MgH4O2Br2 (space group C2/m) by DSH => calculated energy gap 7.91 eV
CsRbCd2P2 (space group P4mm) by PBEsol0 => calculated energy gap 1.74 eV